First-principles data

Within DFT-r2SCAN, an O atom (bonded to 1 In, 1 Ga and 2 Zn; 2.86 Å from the defect) at an O vacancy (charge +2; the missing O was bonded to 1 Ga and 2 Zn; nearest metals Zn at 1.8 Å, Ga at 2.4 Å, Zn at 2.5 Å, Zn at 2.7 Å and Ga at 2.8 Å) in amorphous indium gallium zinc oxide with an atomic ratio of In:Ga:Zn = 1:3:6 (remark: not checked against measurements; a learned potential made the glass; includes a lasting rearrangement of the glass; without the cell's charged background, about 0.2 eV higher per unit of positive charge; with the core hole its sign may differ) is found to have an initial-state O 1s binding-energy shift (relative to its element's mean in the defect-free film) of 0.56 eV and an initial-state O 1s binding-energy shift (relative to the same atom without the defect) of 0.10 eV. the aqueous cleavage of the In-As bond of In(OH)2(H2O)-AsH2 (a cluster model of InAs) by HF (2 further explicit waters, etchant at 1 mol/L, a path on which the metal first binds the new group) was studied in ωB97M-V/SMD//B3LYP-D4 (remark: this method missed its lab check; the metal has fewer neighbors than in many solids, so may react far more easily than its film; the metal may hold too few waters; ωB97M-V's barriers on metals are below measured ones), where its gas-phase electronic part of the Gibbs energy barrier at 25 °C equals 164.4 kJ/mol, its continuum solvation part of the Gibbs energy barrier at 25 °C equals -50.4 kJ/mol, its zero-point part of the Gibbs energy barrier at 25 °C equals -14.6 kJ/mol, its thermal enthalpy part of the Gibbs energy barrier at 25 °C equals -1.9 kJ/mol and its entropic (-TΔS) part of the Gibbs energy barrier at 25 °C equals 5.2 kJ/mol. Within PBEsol with a finer k-mesh on r2SCAN+rVV10 geometries, tetragonal P4mm BaTiO3 (001) grown on a SrO-terminated SrRuO3(001) bottom electrode and capped with an Ag(001) top electrode, in short circuit (TiO2-ended film 17 cation planes thick, cubic perovskite SrRuO3 and fcc Ag in-plane matched to the film, abrupt single-domain, polarization pointing down) (remark: the same calculation in HSE06 missed its lab check; sensitive to spin; carriers spilled into the film in r2SCAN+rVV10, so barriers and fields reflect a pinned band edge, not the interface) is found to have an electron barrier (interface that the polarization points away from) of 0.01 eV, an electron barrier (interface that the polarization points toward) of 0.06 eV, a hole barrier (interface that the polarization points away from) of 1.82 eV and a hole barrier (interface that the polarization points toward) of 1.76 eV. a freestanding ZrO2 membrane with (001) faces and 6 cation layers, derived from the polar oIII polymorph (Pca2_1) (polarization along c, 1×2 surface cell, positive and negative polar surfaces bearing 2 OH⁻ and 2 H⁺ respectively, Ca-doped (1 on Zr sites, with 1 O vacancy, per 53 Å² cell), dopants in the surface cation layer on the positive side) was studied in r2SCAN+rVV10 (remark: this method missed its lab check; the doped film is only metastable; includes a rearrangement of a face with the dopants in the middle), where its segregation energy from the film's middle (negative if favorable) equals -0.482 eV per Ca. Ba on Al's site in luzonite Ga3AlAs4 in P-43m (an ordered alloy) was studied in DD-RSH-CAM (remark: this method missed its lab check on levels), where its zero phonon line (electron capture at charge 0) equals 1.14 eV, its relaxation energy (electron capture at charge 0) equals 0.35 eV, its mean phonon energy (electron capture at charge 0) equals 13 meV, its lower bound on the Huang Rhys factor (electron capture at charge 0) equals 26.0, its classical barrier to nonradiative capture (electron capture at charge 0) equals 0.46 eV and its emission peak if radiative (electron capture at charge 0) equals 0.80 eV. An O atom (bonded to 2 In and 1 Ga; 3.18 Å from the defect) at an O vacancy (charge 0; the missing O was bonded to 4 In; nearest metals In at 1.7 Å, In at 2.3 Å, In at 2.6 Å, In at 2.7 Å and Ga at 2.9 Å) in amorphous indium gallium oxide with an atomic In:Ga ratio of 3:1 was studied in DFT-r2SCAN (remark: such values missed their lab check; a learned potential made the glass; it may ionize in a larger cell), where its quadrupole coupling C_Q of ¹⁷O equals 3.75 MHz and its field-gradient asymmetry η equals 0.17. A C atom (in C8H20N2OTa; bonded to N and 3 C) of the adsorbed product of the step O-Ta(NtBu)(NEt2)2* + H2O → O-Ta(NtBu)(NEt2)(OH)* + HNEt2 (earlier: Ta(NtBu)(NEt2)3 binds at O-H and loses NEt2 as HNEt2) on amorphous InGaZnO4 with 6.9 OH groups/nm² (surface concentration Γ = 0.86 nm⁻²) was studied in r2SCAN ΔSCF on r2SCAN+rVV10 geometries (remark: its lab check passed, but had no case like this; one small patch, and a learned potential made the glass; the surface is metastable, as it has a lower form; the product may have lower forms), where its core-level C 1s binding energy (from the vacuum level of the adsorbate-free surface, calibrated to one measured line) equals 290.03 eV. interstitial H near the interface of nitrided SiO2 on 4H-SiC(11-20) (2.1 Å into the amorphous SiO2 from interface 1, bonded to 1 N at charge +1, bonded to 1 Si at charge -1, Fermi level at the VBM of 4H-SiC, against H2 molecules) was studied in DFT-r2SCAN (remark: one site in one model; its rebonding leaves an atom further out short of a bond; not checked against measurements), where its formation energy (charge 0) equals 1.96 eV. Within rev-vdW-DF2 on r2SCAN+rVV10 geometries, one Ne atom in amorphous Al3O3N network (remark: not checked against measurements; a learned potential made the glass; in some cells the top is approximate, as no saddle converged, or what the saddle joins is unconfirmed, or the barrier is only a lower bound for its path) is found to have a barrier to permeation (highest point of the easiest path through the glass, relative to the free gas, median over 5 cells) of 3.31 eV and a barrier to diffusion (highest point of the easiest path through the glass, relative to the lowest site, median over 5 cells) of 2.52 eV. Within r2SCAN on HSE06 geometries, Te_{O} in β-Ga2O3 in C2/m, No. 12 (charge +1, spin 1/2, on the O site with 3 Ga at a mean 1.91 Å, about Cs symmetry, nucleus: O with 3 Ga at 1.87 to 1.97 Å, 2.74 Å from the atom with the most spin, mean of 2 alike) (remark: this charge is never the stable one) is found to have a quadrupole coupling eQVzz/h of ¹⁷O of 4.68 MHz and a net spin on the atom (in its Voronoi cell) of 0.106 electrons. Zn_{i} in β-Si3N4 in P6_3/m, No. 176 (defect charge q = 0, orientation-averaged) was studied in r2SCAN + T-matrix and Boltzmann transport (remark: this method missed its lab check; this method makes the pure crystal's conductivity far too high; rough, as an atom is too loosely held to be harmonic), where its lattice thermal conductivity at 300 K (1e17 defects/cm³) equals 205 W/(m K), its lattice thermal conductivity at 300 K (1e18 defects/cm³) equals 202 W/(m K), its lattice thermal conductivity at 300 K (1e19 defects/cm³) equals 184 W/(m K), its lattice thermal conductivity at 300 K (1e20 defects/cm³) equals 117 W/(m K) and its lattice thermal conductivity at 300 K (1e21 defects/cm³) equals 43.8 W/(m K). Within DFT-r2SCAN, the (Si_{La} + V_{La}) complex in hexagonal La2O3 (charge -2, C1 but nearly Cs symmetry, local vibrational mode: the 4th highest of 5) (remark: its lab check passed, but had no case like this) is found to have a harmonic wavenumber of 772 cm-1 and a harmonic wavenumber (³⁰Si in place of ²⁸Si at the defect's Si) of 767 cm-1. Within r2SCAN+rVV10 with PBEsol's Born charges and ε∞, a (111) superlattice of perovskite BaTiO3 and BaSnO3 (2 and 2 cation planes in turn, stress-free, space group R-3m, pseudocubic axes a ≤ b ≤ c, single domain at 0 K and fixed strain) (remark: this method missed its lab check; its symmetry isn't settled) is found to have a mean static permittivity of 2870, a static permittivity normal to the layers of 39.1, a static permittivity along a of 2870, a static permittivity along b of 2870 and a static permittivity along c of 2870. Within rev-vdW-DF2//r2SCAN+rVV10, the reaction O(surface) + 2 HF(g) → 2 F(surface) + H2O(g) on TiO2-terminated tetragonal SrTiO3 (001), bare before modification, with 7.4 O/nm² substituted by 2 F each (1.21 nm² surface cell) (remark: not checked against measurements; a rebuilt layer, which a real surface needn't reach; the slab may be too thin) is found to have a mean reaction energy (from zero up to this coverage) of -1.96 eV and a mean reaction energy (from 5.0 per nm² up to this coverage) of -1.55 eV. Within DFT-r2SCAN, a free-standing 0.75 nm diameter [001] nanowire of Al3Ti in I4/mmm (D022 structure, 24 atoms per repeat, as Al18Ti6) (remark: not checked against measurements; partly reconstructed from the ideal cut; magnetic here, unlike the bulk, perhaps spuriously) is found to have an excess energy over the bulk crystal (0 K) of 1.013 eV/atom and an excess energy per nominal surface area (0 K) of 1.94 J/m². nitrogen at a Σ = 17 (410)[001] symmetrical tilt boundary in an fcc copper bicrystal (one impurity atom per 0.79 nm²) was studied in DFT-r2SCAN (remark: only its sign was checked against measurements), where its Rice-Wang change in the work of separation per solute atom (negative if embrittling) (solute at its most stable site on either fracture surface) equals -0.45 eV and its change in the work of separation per area (solute at its most stable site on either fracture surface) equals -0.09 J/m². The recoil ejection of F from the surface of surface-fluorinated bixbyite In2O3(111), 3.4 bridging F nm⁻² (F recoil at polar 25° from the outward normal, random open azimuth, F outermost with 2 bonds to surface In atoms, 1.78 nm² slab cell, 0 K) was studied in DFT-r2SCAN, where its mean length of its F-In bonds to the surface (before the kick) equals 2.25 Å, its Bader charge of the kicked F (before the kick) equals -0.78 e and its mean Bader charge of the In bonded to it (before the kick) equals 1.98 e. Within HSE06 ΔSCF on r2SCAN geometries, the (Y_{Hf} + Li_{i}) complex in monoclinic HfO2 (charge 0, atom: O with 1 Li at 1.97 Å, 3 Hf at 2.17 to 2.27 Å and 1 Y at 2.38 Å, 2.0 Å from the defect) (remark: such values missed their lab check) is found to have a core-level O 1s binding-energy shift (relative to the same site in the perfect crystal) of -0.10 eV and a core-level O 1s binding-energy shift (relative to the mean over O's sites in the perfect crystal) of 0.16 eV. Within RPBE on r2SCAN geometries, vacancy-assisted osmium migration in ZrSi2 in Cmcm, No. 63 (Zr-site substitution with a V_Zr partner, c < a < b setting) (remark: the same calculation in r2SCAN missed its lab check; an upper bound) is found to have an activation energy of diffusion at a fixed vacancy concentration of 3.27 eV. Within LAK on r2SCAN geometries, an O atom (bonded to 1 In, 2 Ga and 1 Zn; 2.70 Å from the defect) at an O vacancy holding two H (charge 0; as two H on metals; the missing O was bonded to 1 Ga and 3 Zn; nearest metals Zn at 1.7 Å, Zn at 2.0 Å, Ga at 2.3 Å, Zn at 2.9 Å and Ga at 3.2 Å) in amorphous indium gallium zinc oxide with an atomic ratio of In:Ga:Zn = 1:3:2 (remark: such values missed their lab check; a learned potential made the glass) is found to have a quadrupole coupling C_Q of ¹⁷O of 2.61 MHz. Within CCSD(T)//ωB97X-D3(BJ), the vapor-phase conversion of Zn(CH3)2 and NH2 into Zn(CH2)(CH3) and NH3 by an abstraction mechanism is found to have a reaction enthalpy at 298 K of -27.3 kJ/mol. H(ads) on Mo(321) with an existing (CH3)3CN coverage of 3.0 nm⁻² (surface cell area 1.67 nm²) was studied in optB88-vdW//rev-vdW-DF2 (remark: the same calculation in rev-vdW-DF2 missed its lab check on clean surfaces; the layer has a lower arrangement that the search missed; the search may have missed a lower arrangement of the layer; the clean surface's cell may differ in width), where its change in adsorption energy from the clean surface (positive if weaker) equals -0.09 eV. Within rev-vdW-DF2, solid Ti(C12H21Si)2(NH2) (C12H21Si has SMILES Cc1c(C)c([Si](C)(C)C)[c-](C)c1C) (2 formula units per primitive cell of the P-1 molecular crystal) (remark: this method missed its lab check on differences between like compounds; this functional's sublimation energies depend on the pseudopotentials) is found to have a static sublimation energy (no vibrations) of 154.1 kJ/mol, a sublimation enthalpy at 298 K (estimated as the static energy minus 2RT) of 149.1 kJ/mol, an energy to separate the crystal into unrelaxed molecules of 162.6 kJ/mol and an energy change of a free molecule on relaxing from its shape in the crystal of -8.5 kJ/mol. Within ωB97M-V/SMD//B3LYP-D4, the OH⁻-mediated aqueous cleavage, with N(CH3)4⁺, of the Si-Si bond of SiF2-Si on a cage edge, in a ten-atom silicon cluster model capped with H mimicking a (100) face (extra explicit H2O: 3, etchant: 1 mol/L, preassociated, mechanism: associative) (remark: this method missed its lab check) is found to have a Gibbs energy of the reactant complex relative to the separated reactants (25 °C) of 26.6 kJ/mol, a Gibbs energy of the first intermediate relative to the separated reactants (adduct, 25 °C) of -65.1 kJ/mol, a Gibbs energy of the second transition state relative to the separated reactants (Si-Si breaks, 25 °C) of -46.9 kJ/mol, a Gibbs energy of the second intermediate relative to the separated reactants (with the bond broken and a new group on the center, 25 °C) of -52.2 kJ/mol, a Gibbs energy of the third transition state relative to the separated reactants (H transfer, 25 °C) of -49.4 kJ/mol and a Gibbs energy of the product complex relative to the separated reactants (25 °C) of -164.0 kJ/mol.